Calculated properties

When Ga3AlN3P (space group R3m, #160) ((0001)-plane biaxial strain: -1.5%) is calculated with hybrid DFT (HSE06), the calculated minimum direct band gap is 0.848 eV, the strain energy is 7.061 meV/atom and the average in-plane normal stress (+ tensile, − compressive) is -5.715 GPa. We ran r²SCANh on Ba2Bi2O5 (barium bismuth oxide) (space group P21/c, #14) (+0.75% uniaxial deformation along [010]) and found that its calculated minimum direct band gap is 2.998 eV. When ordered K0.25Rb0.75I (space group Cmmm, #65) is calculated with hybrid DFT (HSE06), the calculated minimum direct band gap is 4.797 eV. We ran DFT (r2SCAN) on ordered AlP0.5As0.5 (space group P3m1, #156) and found that its calculated minimum direct band gap is 2.376 eV. When chlorothiazide (C7H6ClN3O4S2) (space group P1, #1) is calculated with r²SCAN+D3(BJ), the calculated minimum direct band gap is 3.728 eV. We ran SCAN on AgCdF3 (silver cadmium fluoride) (space group Pm-3m, #221) and found that its calculated minimum direct band gap is 2.704 eV. We ran r²SCANh on Ba3InO4F (space group I4/mcm, #140) and found that its calculated minimum direct band gap is 4.662 eV. When B2PN (space group I-42d, #122) is calculated with Hartree-Fock, the calculated minimum direct band gap is 10.05 eV.